Calculated properties

PBE run on rhombohedral RuTa [R-3m, rhombohedral] finished: N(E) within ~0.2 eV of EF = 1.085 states/eV per atom, average band velocity magnitude at EF = 4.769 10⁵ m/s
PBEsol run on trigonal AlGa3N3P [P3m1, trigonal] finished: N(E) within ~0.2 eV of EF = 0.060 states/eV per atom